Compound & Case & Theory & Remark & Result \\
\hline
N interstitial in an electrode/dielectric/electrode stack of (001)-oriented monoclinic HfO$_{2}$ between TiN(111) & 1.4 Å from the outermost electrode layer at interface 1, areal density 6.3×10¹³ cm⁻² & LAK & one site in one model; not checked against measurements & formation energy at the Fermi energy of the electrode, using the N$_{2}$ molecule as the chemical potential reference -2.97 eV \\
interstitial oxygen in an m-ZrO$_{2}$(010) stack contacted on both sides by TiN(001) electrodes, with an O excess of 5.5 nm⁻² & inside the monoclinic ZrO$_{2}$ film, 4.3 Å off the outer plane of electrode atoms at interface no. 1, 9.2×10¹³ defects per square centimeter & LAK & one site in one model; the defect moves or rebonds away from this site; includes a wider rearrangement of the stack; only one void was searched; not checked against measurements & formation energy at the Fermi energy of the electrode, using the O$_{2}$ molecule as the chemical potential reference -1.44 eV \\
interstitial O in a stack of orthorhombic Hf0.5Zr0.5O2 between TiN(111) electrodes & 2.6 Å inside the electrode from interface 1, 6.3×10¹³ per cm² & HSE & one site in one model; only metastable here; run without spin; not checked against measurements & formation energy at the Fermi energy of the electrode, using the O$_{2}$ molecule as the chemical potential reference 1.28 eV \\